Calculated properties

HSE06 gives TiNb2Si3Ge3 (C2, No. 5) a calculated band gap Eg of 0.00 eV.
vdW-DF predicts that PdSnSe3 (C2/m, No. 12) has a calculated band gap Eg of 0.64 eV.
WC gives bismuth sulfide (P31c, No. 159) a calculated band gap Eg of 0.93 eV. In the lab, Bi2S3 (Pnma) shows a band gap of 1.3 eV (direct).
RS-DDH gives ZnGa2S2TeSe (P1, No. 1) a calculated band gap Eg of 2.41 eV.
PBEsol predicts that Pb2NiF6 (P-3m1, No. 164) has a calculated band gap Eg of 1.41 eV.
HISS gives Mo3C (Pnma, No. 62) a calculated band gap Eg of 0.00 eV.
r2SCAN gives a two-dimensional structure of Sb2SeS2 (in-plane εxx = εyy = +3%) a calculated band gap Eg of 1.09 eV.
HSE06+D3 predicts that SnPt2S4Se2 (P3m1, No. 156) (+0.75% (0001) biaxial strain) has a calculated band gap Eg of 1.14 eV.
HSE12 predicts that TiAg2Al (P4/mmm) has a calculated band gap Eg of 0.00 eV.
HSE06 gives Hg2Zn5S5Se2 (R3m, No. 160) (+0.8% (0001) biaxial strain) a calculated band gap Eg of 1.72 eV.
PBEsol gives Ga4NP3 (P3m1, No. 156) a calculated band gap Eg of 0.00 eV.
LDA+U predicts that copper molybdate-III (P-1, No. 2) (remark: not the ground state) has a calculated band gap Eg of 1.41 eV.